Computed values

compound & case & theory & remark & result \\
\hline
the reaction Ru(dmbd)(CO)3* + O* → Ru(CH3C(CH2)C(CH2)CH2)(CO)3* + OH* on Ru(10-15) & dmbd: 2,3-dimethylbutadiene & r2SCAN+rVV10//rev-vdW-DF2 & the same calculation in rev-vdW-DF2 missed its lab check & barrier height from the separately adsorbed reactants 1.72 eV \\
surface step MoO2Cl2* + B* → MoO2Cl* + BCl* on an Mo(110) slab carrying 23.2 preadsorbed B atoms per nm² & supercell area of 1.12 nm² & optB88-vdW//rev-vdW-DF2 & the same calculation in rev-vdW-DF2 missed its lab check on clean surfaces' barriers; the barrier may be far too high, as the path may not begin at the reactant's lowest pose & barrier height from the separately adsorbed reactants 1.14 eV; ΔEa,app (covered − clean), with gas-phase reference states 2.47 eV \\
the reaction Hf(N(CH3)2)CpN* + H* → HfCpN* + HN(CH3)2* on Hf/N-terminated HfN(100) & - & optB88-vdW//rev-vdW-DF2 & the same calculation in rev-vdW-DF2 missed its lab check; the saddle is only one stage's, and another may be higher; DFT didn't follow the whole path & barrier height from the separately adsorbed reactants 2.25 eV \\
reaction TiCpCl3* + H* → TiCl3* + CpH* on Si-terminated C54-TiSi2(111) precovered with 13.9 H per nm² & supercell area of 1.36 nm² & RPBE//rev-vdW-DF2 & the surface itself rearranges; the barrier may be too high, as the path starts above the reactants' lowest state; the layer rearranges into a higher form than its reference, and a lower one may exist; may include a further rebuilding of the surface; only an estimate, as no saddle converged; further bonds break past the saddle & barrier height from the separately adsorbed reactants 4.56 eV \\